{"compound": "CoAl8", "space_group": "I4/mmm", "method": "HSE12s", "remark": "without LO-TO splitting", "ω_max(Γ) [cm⁻¹]": 370}
{"compound": "Nb5ZrC4", "space_group": "P3m1", "method": "hybrid DFT (HSE06)", "remark": "without LO-TO splitting", "ω_max(Γ) [cm⁻¹]": 647}
{"compound": "Al4P3Bi", "space_group": "I-42m", "method": "GFN1-xTB (tight binding)", "remark": "without LO-TO splitting", "ω_max(Γ) [cm⁻¹]": 332}
{"compound": "AlInSb2", "space_group": "R3m", "system": "(0001) in-plane biaxial strain of -2%", "method": "DFT (PBEsol)", "remark": "without LO-TO splitting", "ω_max(Γ) [cm⁻¹]": 312}
{"compound": "CuFe2Hf3", "space_group": "P4/mmm", "method": "MACE-MPA-0 (machine-learned potential)", "remark": "without LO-TO splitting", "ω_max(Γ) [cm⁻¹]": 190}
{"compound": "AlAg2BaTe4", "space_group": "I-42m", "method": "DFT (PBEsol)", "remark": "without LO-TO splitting", "ω_max(Γ) [cm⁻¹]": 302}
{"compound": "RhHf3", "space_group": "Cmcm", "method": "PET-OMat-S (machine-learned potential)", "remark": "without LO-TO splitting", "ω_max(Γ) [cm⁻¹]": 162}
{"compound": "Au2PdTa3", "space_group": "P4/mmm", "method": "hybrid DFT (HSE06)", "remark": "without LO-TO splitting", "ω_max(Γ) [cm⁻¹]": 176}
{"compound": "CuZnHgBSe4", "space_group": "I-4", "method": "PET-OMAD-S (machine-learned potential)", "remark": "without LO-TO splitting", "ω_max(Γ) [cm⁻¹]": 565}
{"compound": "Ba3As2S8", "space_group": "P-3m1", "method": "DFT (PBEsol)", "remark": "without LO-TO splitting", "ω_max(Γ) [cm⁻¹]": 450}
{"compound": "GeSiO4", "space_group": "I41md", "method": "DFT (r2SCAN)", "remark": "without LO-TO splitting", "ω_max(Γ) [cm⁻¹]": 914}
{"compound": "Fe8TiHf3", "space_group": "R3m", "method": "DFT (PBEsol)", "remark": "doubtful; without LO-TO splitting", "ω_max(Γ) [cm⁻¹]": 377}
{"compound": "Al2Sr4C", "space_group": "I41/amd", "method": "SevenNet-l3i5 (machine-learned potential)", "remark": "without LO-TO splitting", "ω_max(Γ) [cm⁻¹]": 395}
{"compound": "Al2In3PSb4", "space_group": "Cm", "method": "PET-OMat-S+D3(BJ) (machine-learned potential)", "remark": "without LO-TO splitting", "ω_max(Γ) [cm⁻¹]": 398}
{"compound": "BeSn2Pb3Te6", "space_group": "C2/m", "method": "MACE-MPA-0 (machine-learned potential)", "remark": "without LO-TO splitting", "ω_max(Γ) [cm⁻¹]": 477}
{"compound": "Ga2AlAs3", "space_group": "I-4m2", "system": "+1.2% biaxial strain in the (001) plane", "method": "DFT (PBEsol)", "remark": "without LO-TO splitting", "ω_max(Γ) [cm⁻¹]": 366}
{"compound": "GaIrLaSi", "space_group": "Cmcm", "method": "DFT (r2SCAN)", "remark": "without LO-TO splitting", "ω_max(Γ) [cm⁻¹]": 322}
{"compound": "TiBaTe3", "space_group": "P3m1", "method": "SevenNet-l3i5 (machine-learned potential)", "remark": "without LO-TO splitting", "ω_max(Γ) [cm⁻¹]": 169}
{"compound": "C6H6N2OTe2", "space_group": "P21", "method": "rVV10", "remark": "without LO-TO splitting", "ω_max(Γ) [cm⁻¹]": 3285}
{"compound": "C8H12", "space_group": "C2/c", "system": "at 6 GPa", "method": "PET-MAD-S 1.6+D3(BJ) (machine-learned potential)", "remark": "without LO-TO splitting", "ω_max(Γ) [cm⁻¹]": 3285}
{"compound": "AlPtW6", "space_group": "Pm-3", "method": "MACE-MPA-0 (machine-learned potential)", "remark": "without LO-TO splitting", "ω_max(Γ) [cm⁻¹]": 320}
{"compound": "Ga2Y2ScN5", "space_group": "Imm2", "method": "PET-OMAD-S (machine-learned potential)", "remark": "without LO-TO splitting", "ω_max(Γ) [cm⁻¹]": 643}
{"compound": "In2AlAsN4", "space_group": "Pm", "method": "PET-MAD-S 1.6 (machine-learned potential)", "remark": "without LO-TO splitting", "ω_max(Γ) [cm⁻¹]": 765}
{"compound": "Ge2SeTe", "space_group": "Cm", "method": "rev-vdW-DF2", "remark": "without LO-TO splitting", "ω_max(Γ) [cm⁻¹]": 198}
{"compound": "Mo6WTa2", "space_group": "C2/m", "method": "MACE-MPA-0 (machine-learned potential)", "remark": "without LO-TO splitting", "ω_max(Γ) [cm⁻¹]": 246}
{"compound": "NiCoPt2Ge2", "space_group": "P-4m2", "method": "MACE-MPA-0 (machine-learned potential)", "remark": "without LO-TO splitting", "ω_max(Γ) [cm⁻¹]": 270}
{"compound": "NiFe5Mn2", "space_group": "Imm2", "method": "MEAM (force field)", "remark": "without LO-TO splitting", "ω_max(Γ) [cm⁻¹]": 262}
{"compound": "GaCuPdBa", "space_group": "R3m", "method": "SevenNet-0 (machine-learned potential)", "remark": "without LO-TO splitting", "ω_max(Γ) [cm⁻¹]": 184}
{"compound": "CrRh2S4", "space_group": "Fd-3m", "method": "PET-OMat-S (machine-learned potential)", "remark": "without LO-TO splitting", "ω_max(Γ) [cm⁻¹]": 362}
{"compound": "InLuC3N6", "space_group": "R3", "method": "MACE-MPA-0 (machine-learned potential)", "remark": "without LO-TO splitting", "ω_max(Γ) [cm⁻¹]": 2137}
{"compound": "In2ZnTi", "space_group": "P4/mmm", "method": "DFT (PBEsol)", "remark": "without LO-TO splitting", "ω_max(Γ) [cm⁻¹]": 240}
{"compound": "Mg6WO8", "space_group": "Fm-3m", "method": "DFT (PBEsol)", "remark": "without LO-TO splitting", "ω_max(Γ) [cm⁻¹]": 655}